Simulation summary

formula  case  theory  remark  reaction energy from total electronic energies [eV]  Gibbs reaction energy at 200 °C, all gases at 1 bar each [eV]  Gibbs reaction energy at 300 °C, all gases at 1 bar each [eV]  Gibbs reaction energy at 400 °C, all gases at 1 bar each [eV]
reaction Co(acac)3(g) + 2 SiH4(g) → CoSi2(s) + 6 C2H4(g) + 3 CO2(g) + 5/2 H2(g)  acac: acetylacetonate  rev-vdW-DF2  this method missed its lab check, putting depositions too far uphill  2.32  -4.11  -5.35  -6.59
MoSi2(s) growth from the gas-phase reactants Mo(CO)6 + 2 SiHCl3 + 2 H2 with 6 CO and 6 HCl as gaseous by-products  -  r²SCAN+rVV10//rev-vdW-DF2  this method missed its lab check, putting depositions too far uphill  8.49  3.45  2.48  1.51
the reaction TiCpCl3(g) + 21/4 SiH3Cl(g) → TiSi2(s) + CpH(g) + 7/4 SiHCl3(g) + 3/2 SiCl2(g) + 13/2 H2(g)  -  RPBE//rev-vdW-DF2  this method missed its lab check, putting depositions too far uphill  2.55  -0.05  -0.53  -1.03
reaction 2 Ru(C6H6)(chd)(g) + 6 SiH3Cl(g) → Ru2Si3(s) + 2 C6H6(g) + 3 SiCl2(g) + 6 C2H2(g) + 11 H2(g)  chd: 1,3-cyclohexadiene  optB88-vdW//rev-vdW-DF2  this method missed its lab check, putting depositions too far uphill  12.52  1.80  -0.14  -2.10
the reaction 5/6 [Al(N(CH3)2)3]2(g) + 1/2 [CoCl2]2(g) → CoAl(s) + 2/3 AlCl3(g) + 5 CH3NCH2(g) + 5/2 H2(g)  -  optB88-vdW//rev-vdW-DF2  this method missed its lab check, putting depositions too far uphill  5.27  -0.58  -1.60  -2.63
reaction Ru(CH2CHCH2)2(cod)(g) + 9 H2(g) → Ru(s) + 4 C2H4(g) + 6 CH4(g)  cod: 1,5-cyclooctadiene  optB88-vdW//rev-vdW-DF2  this method missed its lab check, putting depositions too far uphill  -5.23  -5.62  -5.91  -6.17
reaction RhF6(g) + 3 H2O(g) → Rh(s) + 3/2 O2(g) + 6 HF(g)  -  RPBE//rev-vdW-DF2  this method missed its lab check, putting depositions too far uphill  -0.27  -2.78  -3.26  -3.74
reaction 17 NiSi(s) + Ni(tmeda)Cl2(g) → 9 Ni2Si(s) + 1/2 Si3N4(s) + 6 SiC(s) + 1/2 SiCl4(g) + 8 H2(g)  tmeda: tetramethylethylenediamine  rev-vdW-DF2  this method missed its lab check, putting depositions too far uphill  -3.91  -9.86  -10.74  -11.61
net deposition reaction NbCl<sub>5</sub> (g) + 13⁄4 SiH<sub>4</sub> (g) -> NbSi<sub>2</sub> (s) + 5⁄4 SiCl<sub>4</sub> (g) + 13⁄2 H<sub>2</sub> (g)  -  rev-vdW-DF2  this method missed its lab check, putting depositions too far uphill  -2.45  -4.17  -4.49  -4.82
the reaction TaBr5(g) + 9/4 Si2H6(g) → TaSi2(s) + 5/2 SiBr2(g) + 27/4 H2(g)  -  optB88-vdW//rev-vdW-DF2  this method missed its lab check, putting depositions too far uphill  1.93  -1.78  -2.47  -3.17
reaction Mo((CH3)3CN)2(N(CH3)2)2(g) + 9 CH3CH2OH(g) → Mo(s) + 9 CH3CHO(g) + 2 N2(g) + 12 CH4(g)  -  rev-vdW-DF2  this method missed its lab check, putting depositions too far uphill  0.79  -9.91  -11.79  -13.66
reaction 3 Ir(EtCp)(cod)(g) + 5/2 Si2H6(g) → Ir3Si5(s) + 3 cyclo[C(CHCH3)CHCHCHCH](g) + 3 CHCCCH(g) + 6 C2H2(g) + 18 H2(g)  cod: 1,5-cyclooctadiene  RPBE//rev-vdW-DF2  this method missed its lab check, putting depositions too far uphill  23.18  2.52  -1.06  -4.68
reaction Ni(acac)2(g) + 3/2 [Al(N(CH3)2)3]2(g) → NiAl(s) + 2 Al(N(CH3)2)2(acac)(g) + 5 CH3NCH2(g) + 5/2 H2(g)  acac: acetylacetonate  optB88-vdW//rev-vdW-DF2  this method missed its lab check, putting depositions too far uphill  4.96  -1.49  -2.63  -3.77
reaction NiCl2(g) + H2(g) → Ni(s) + 2 HCl(g)  -  r²SCAN+rVV10//rev-vdW-DF2  this method missed its lab check, putting depositions too far uphill  -1.07  -0.93  -0.91  -0.89
RhAl(s) formation via Rh(CH<sub>2</sub>CHCH<sub>2</sub>)<sub>3</sub>(g) + 3 AlH(CH<sub>3</sub>)<sub>2</sub>(g) → RhAl(s) + 2 Al(CH<sub>3</sub>)<sub>3</sub>(g) + 3 CH<sub>3</sub>CHCH<sub>2</sub>(g)  -  rev-vdW-DF2  this method missed its lab check, putting depositions too far uphill  -5.44  -5.96  -6.13  -6.29
reaction Ir(EtCp)(chd)(g) + 9/2 CH3CH(CH3)OH(g) → Ir(s) + 9/2 CH3C(CH3)O(g) + 13/2 C2H4(g)  chd: 1,3-cyclohexadiene  r²SCAN+rVV10//rev-vdW-DF2  this method missed its lab check, putting depositions too far uphill  4.96  -0.60  -1.62  -2.63
reaction AlH3(N(CH3)3)(g) + RuO4(g) → RuAl(s) + 1/6 N(CH3)3(g) + 5/6 CH3NCH2(g) + 5/6 CO(g) + 19/6 H2O(g)  -  rev-vdW-DF2  this method missed its lab check, putting depositions too far uphill  -4.95  -7.07  -7.53  -7.99
reaction 5/9 Al3Sc(s) + Al(CH3)2Cl(g) → 2/3 Al4C3(s) + 1/3 ScCl3(s) + 2/9 ScH2(s) + 25/9 H2(g)  -  r²SCAN+rVV10//rev-vdW-DF2  this method missed its lab check, putting depositions too far uphill  -0.77  -1.71  -1.79  -1.89
reaction 5 MoO2Br2(g) + 18 SiHCl3(g) + 18 H2(g) → Mo5Si3(s) + 5 SiBr2(g) + 10 SiO(g) + 54 HCl(g)  -  r²SCAN+rVV10//rev-vdW-DF2  this method missed its lab check, putting depositions too far uphill  61.96  41.44  37.33  33.26
reaction 3/2 TiSi(s) + SiH3Cl(g) → 5/4 TiSi2(s) + 1/4 TiCl4(g) + 3/2 H2(g)  -  optB88-vdW//rev-vdW-DF2  this method missed its lab check, putting depositions too far uphill  -0.21  -0.60  -0.66  -0.74
reaction Ni(EtCp)2(g) + 6 SiH2Cl2(g) → NiSi2(s) + 2 cyclo[C(CCH2)CHCHCHCH](g) + 4 SiHCl3(g) + 7 H2(g)  -  RPBE//rev-vdW-DF2  this method missed its lab check, putting depositions too far uphill  3.70  -0.56  -1.25  -1.96
reaction 3 MoCl4(g) + SiCl4(g) + 8 H2(g) → Mo3Si(s) + 16 HCl(g)  -  rev-vdW-DF2  this method missed its lab check, putting depositions too far uphill  3.12  0.63  0.09  -0.43
the reaction WCl6(g) + 2 SiCl4(g) + 7 H2(g) → WSi2(s) + 14 HCl(g)  -  rev-vdW-DF2  this method missed its lab check, putting depositions too far uphill  6.23  3.11  2.46  1.82
reaction 2 Ni(CH2CHCH2)Cp(g) + SiHCl3(g) + 3/5 H2(g) → Ni2Si(s) + 16/5 CpH(g) + 3 HCl(g)  -  r²SCAN+rVV10//rev-vdW-DF2  this method missed its lab check, putting depositions too far uphill  0.57  -1.27  -1.63  -1.97
reaction Sc(N(CH3)2)3(g) + 6 [AlH(CH3)2]2(g) → Al3Sc(s) + 9 Al(CH3)3(g) + 3 HCN(g) + 9 H2(g)  -  r²SCAN+rVV10//rev-vdW-DF2  this method missed its lab check, putting depositions too far uphill  9.85  -1.15  -3.14  -5.14
the reaction TiBr4(g) + Si3H8(g) → TiSi(s) + 2 SiBr2(g) + 4 H2(g)  -  r²SCAN+rVV10//rev-vdW-DF2  this method missed its lab check, putting depositions too far uphill  3.26  0.82  0.36  -0.10
reaction Ni(PF3)4(g) + 2 SiH3Cl(g) → NiSi(s) + 4 PF3(g) + SiCl2(g) + 3 H2(g)  -  RPBE//rev-vdW-DF2  this method missed its lab check, putting depositions too far uphill  1.80  -1.92  -2.61  -3.30
reaction 2 Ni(tmeda)Cl2(g) + 7 Al(CH3)3(g) → Ni2Al3(s) + 4 Al(CH3)2Cl(g) + 2 tmeda(g) + 13 CH3(g)  tmeda: tetramethylethylenediamine  RPBE//rev-vdW-DF2  this method missed its lab check, putting depositions too far uphill  14.76  6.70  5.28  3.88
reaction 2 Co(Me-amd)2(g) + SiH2Cl2(g) → Co2Si(s) + 2 HMe-amd(g) + 2 CH3NCNCH3(g) + C2H4(g) + 2 HCl(g)  HMe-amd: N,N'-dimethylacetamidine, Me-amd: N,N'-dimethylacetamidinate  r²SCAN+rVV10//rev-vdW-DF2  this method missed its lab check, putting depositions too far uphill  1.65  -1.13  -1.67  -2.21
reaction 4 IrAl(s) + [Al(N(CH3)2)3]2(g) → 6 AlN(s) + 4 Ir(s) + 3 C(s) + 9 CH4(g)  -  r²SCAN+rVV10//rev-vdW-DF2  this method missed its lab check, putting depositions too far uphill  -11.86  -17.29  -18.24  -19.18
reaction 1/2 Rh(s) + H2O2(g) → 1/2 RhO2(s) + H2O(g)  -  r²SCAN+rVV10//rev-vdW-DF2  not checked against measurements  -2.66  -2.53  -2.50  -2.47
reaction 8 IrSi(s) + Si2H6(g) → 2 Ir4Si5(s) + 3 H2(g)  -  optB88-vdW//rev-vdW-DF2  not checked against measurements  -1.35  -2.13  -2.28  -2.42